Calculated properties

Crystal  Space group  Case  Method  Remark  Result
splitting of the silicon model compound Si(OH)$_{3}$-Si(SiH$_{3}$)$_{3}$ at the Si-Si bond by HF in water  -  3 additional explicit water molecules, 1 M etchant, associative mechanism  ωB97M-V/SMD//B3LYP-D4  this method missed its lab check; the change with temperature is unreliable  Gibbs energy barrier at 80 °C (largest rise from the reactants or any minimum reached first) 62.6 kJ/mol; log10 of the Eyring rate per bond in s⁻¹ (80 °C, 1 mol/L of etchant) 3.6
amorphous oxide with a metal composition of In:Ga:Zn = 10:1:1  -  O atom (neighbours In at 2.12 Å (which has 6 O), In at 2.15 Å (5 O), In at 2.20 Å (6 O), In at 2.27 Å (5 O)), sample 7, generated by quenching, no defect introduced, smeared by 1 eV, energy axis anchored to the peak position measured for ZnO  LAK with a full core hole on r²SCAN geometries  not checked against measurements; a learned potential made the glass  peak cross-section of the O K-edge absorption (1st of 2 peaks) 1.14 Mb; peak cross-section of the O K-edge absorption (2nd of 2 peaks) 0.69 Mb
Si$_{2}$CN$_{4}$ (silicon carbodiimide nitride)  Aea2  Y substitutional on C (YC)  r²SCAN  -  Bader charge of the Y atom (defect charge +3) 2.07 e; Bader charge of the Y atom (defect charge +2) 2.08 e; Bader charge of the Y atom (defect charge +1) 2.03 e; Bader charge of the Y atom (defect charge 0) 2.00 e; Bader charge of the Y atom (defect charge -1) 2.04 e
hydroxylated anatase TiO2(001), with 4.7 terminal OH per nm²  -  band of the O-H stretch of hydrogen-bonded OH bonded to Ti (the higher in wavenumber of 2 such; one mode per cell), 1.3 nm² cell  rev-vdW-DF2  not checked against measurements; the real surface's full reconstruction is left out  infrared intensity (per cell, field normal to the surface) 9.9 km/mol
dissociation of adsorbed Al(N(CH$_{3}$)$_{2}$)3Cl into adsorbed Al(N(CH$_{3}$)$_{2}$)3 and Cl on Al-terminated Ni$_{2}$Al$_{3}$(10$\bar{1}$1)  -  -  optB88-vdW//rev-vdW-DF2  the same calculation in rev-vdW-DF2 missed its lab check  activation barrier from the adsorbed reactant 0.87 eV
β-Si$_{3}$N$_{4}$(0001) (OH: 6.0/nm², NH: 6.0/nm²)  -  reaction O-H* + Si2Cl6 → O-Si(SiCl3)Cl2* + HCl (first ligand exchange; SiCl3 = trichlorosilyl), periodic cell with a 1.50 nm² cross section  rev-vdW-DF2//r²SCAN+rVV10  not checked against measurements; a more strongly bound state lies off this path; the gas binds more strongly elsewhere, from where a barrier would be higher  adsorption energy before reaction (negative if bound) -0.40 eV
AlAs (aluminum arsenide)  F$\bar{4}$3m  Al vacancy at the Al-core 90° Shockley partial, Burgers vector 1/6⟨112⟩, line along ⟨110⟩, glide plane (111), core structure: glide set, with the double-period reconstruction, one defect per 16.1 Å of line  HSE06 on r²SCAN geometries  the same calculation in r2SCAN missed its lab check in Si; includes the potential of a charged line, which depends on the cell  binding energy to the dislocation (positive if they attract, Fermi level 0.94 eV above the valence band) 3.78 eV; binding energy to the dislocation (positive if they attract, Fermi level 1.68 eV above the valence band) 1.35 eV
an O vacancy with added S near the interface of amorphous Al2O3 on amorphous SiO2  -  0.6 Å into the amorphous Al2O3 from interface 1  HISS  one site in one model; a metastable level in HSE06; includes a wider rearrangement of the stack; its depth differs with its charge; the same calculation in HSE06 missed its lab check  transition level above valence band of amorphous Al2O3 (+2/+1) 2.30 eV
4H-silicon carbide  -  Mg substitutional on Si paired with a P substitutional on C (MgSi–PC), 4H polytype, charge 0, spin 1/2, on the quasi-cubic site of C and the quasi-cubic site of Si, about Cs symmetry, nucleus: Mg with 4 C at 2.03 to 2.53 Å and 1 P at 2.34 Å, part of the defect, 2.13 Å from the atom with the most spin  DD-PBE0 on HSE06 geometries  the isotropic part lacks core polarization  isotropic ²⁵Mg hyperfine coupling a 3.12 MHz; axial ²⁵Mg hyperfine coupling b (A∥ = a + 2b) -2.98 MHz
the reaction O2* → 2 O* on Ir(211) precovered with 1.6 (Cp) per nm²  -  1.82 nm² cell  r²SCAN+rVV10//rev-vdW-DF2  not checked against measurements  reaction energy (each species adsorbed separately) -2.79 eV
reaction RuCp2* → Ru(cyclo[CCHCHCHCH])(Cp)* + H* on Al-terminated RuAl(100) precovered with 3.1 CH3CH(CH2)CH3 per nm²  -  simulation cell of 1.61 nm² in the surface plane  rev-vdW-DF2  this method missed its lab check on clean surfaces' barriers; the saddle has no imaginary mode on a rigid slab  activation barrier from the adsorbed reactant 1.32 eV; energy of the transition state relative to the gas-phase reactant 0.69 eV; energy of the transition state less that on the clean surface, both relative to the gas 0.26 eV
amorphous InZnO_x (In/Zn = 5/1)  -  O atom (bonded to 4 In at 2.07 to 2.36 Å) (the higher in coupling of 2 such), quenched, defect-free, sample ID 3  HSE06 on r²SCAN geometries  such values missed their lab check; a learned potential made the glass; the sign means little, as η is near 1  quadrupole coupling C_Q of ¹⁷O 2.46 MHz